Computed values

## K2AmF6 [Immm]
r2SCAN results
absolute value of the spin moment μS at the Am site (SOC included): 4.38 μB

## Eu2O2(CN2) [P-3m1]
r2SCAN results
logarithmic volume derivative of the magnetic moment: 0.19
inverse volume compressibility: 108 GPa

## Y-Fe-Al compound YFe5Al [Pnma]
r2SCAN results
net magnetization: 1.66 μ_B/atom

## calcium iridium phosphide CaIr4P3 [P4/mmm]
r2SCAN results
interband contribution to ε2 at 0.5 eV: 18
interband contribution to ε2 at 0.75 eV: 15
interband contribution to ε2 at 1 eV: 14
interband contribution to ε2 at 1.25 eV: 15
interband contribution to ε2 at 1.5 eV: 24
interband contribution to ε2 at 2 eV: 20